First-principles data

formula, space group, method, calculated band gap [eV]
TiMoZn4, P4/mmm, HSEsol+SOC, 0.00